First-principles data

Compound  System  Functional  Remark  Result
methylated a-SiO₂ representing SiOCH, with surface densities of 2.8 nm⁻² for Si-CH₃ and 1.4 nm⁻² for OH  RuO4 adsorbed on a full inhibitor layer of bis(dimethylamino)dimethylsilane (bound by SiMe2(NMe2)2 + H* → SiC4H12N* + C2H7N; 0.7 per nm²), supercell area 1.45 nm², p_gas = 10 Pa  transition-state theory on optB88-vdW//r2SCAN+rVV10  not checked against measurements; one patch of a glass that a learned potential made; the slab may have a lower form; with estimated vibrations  log10 of the equilibrium site occupancy (fraction of sites) by the intact molecule at 250 °C, neglecting reactions -6.3
bare W(110)  triisobutylaluminium adsorbed, 1.48 nm² cell, gas at 10 Pa  transition-state theory on r2SCAN+rVV10  -  log10 of the equilibrium site occupancy (fraction of sites) by the intact molecule at 250 °C, neglecting reactions 0.0
F/NH-terminated amorphous Si₃N₄ (4.3 F nm⁻², 4.3 NH nm⁻²)  tricarbonyl(trimethylenemethane)ruthenium adsorbed, supercell area 1.16 nm², p_gas = 10 Pa  transition-state theory on rev-vdW-DF2//r2SCAN+rVV10  not checked against measurements; one patch of a glass that a learned potential made; the slab has a lower form  log10 of the equilibrium site occupancy (fraction of sites) by the intact molecule at 250 °C, neglecting reactions -8.3
clean ruthenium (0001) surface  (cyclopentadienyl)tris(dimethylamido)hafnium adsorbed on a full inhibitor layer of hexanethiol (bound by HexSH → C6H13S* + ½ H2; 5.7 per nm²), supercell area 1.57 nm², p_gas = 10 Pa  transition-state theory on r2SCAN+rVV10  not checked against measurements; with estimated vibrations  log10 of the equilibrium site occupancy (fraction of sites) by the intact molecule at 250 °C, neglecting reactions -11.5
amorphous TiO₂ with 4.1 OH/nm²  tetrakis(dimethylamido)hafnium adsorbed on a full inhibitor layer of 3-hexyne (bound by hexyne + H* → C6H11*; 2.7 per nm²), supercell area 1.46 nm², p_gas = 10 Pa  transition-state theory on r2SCAN+rVV10  not checked against measurements; one patch of a glass that a learned potential made; with estimated vibrations  log10 of the equilibrium site occupancy (fraction of sites) by the intact molecule at 250 °C, neglecting reactions -9.6
bare TiN(100) surface  tricarbonyl(trimethylenemethane)ruthenium adsorbed on a full inhibitor layer of butyltrihydroxysilane (bound by Si(nBu)(OH)3 → SiC4H11O3* + ½ H2; 5.6 per nm²), supercell area 1.78 nm², p_gas = 10 Pa  transition-state theory on r2SCAN+rVV10  not checked against measurements; its electronic state is in doubt; with estimated vibrations  log10 of the equilibrium site occupancy (fraction of sites) by the intact molecule at 250 °C, neglecting reactions -11.0
amorphous Al₂O₃ with 7.2 OH/nm²  MoO2Cl2 adsorbed on a full inhibitor layer of 1,2,4-triazole (bound by triazole + OH* → C2H2N3* + H2O; 2.7 per nm²), supercell area 1.11 nm², p_gas = 10 Pa  transition-state theory on r2SCAN+rVV10  not checked against measurements; one patch of a glass that a learned potential made; the slab has a lower form; with estimated vibrations  log10 of the equilibrium site occupancy (fraction of sites) by the intact molecule at 400 °C, neglecting reactions -4.0
amorphous HfO₂ with 6.7 OH/nm²  methoxo(methyl)bis(methylcyclopentadienyl)hafnium adsorbed on a full inhibitor layer of (dimethylamino)trimethylsilane (bound by SiMe3(NMe2) + H* → SiC3H9* + C2H7N; 2.5 per nm²), less one molecule per cell,, supercell area 1.19 nm², p_gas = 10 Pa  transition-state theory on rev-vdW-DF2//r2SCAN+rVV10  not checked against measurements; one patch of a glass that a learned potential made; with estimated vibrations  log10 of the equilibrium site occupancy (fraction of sites) by the intact molecule at 250 °C, neglecting reactions -6.6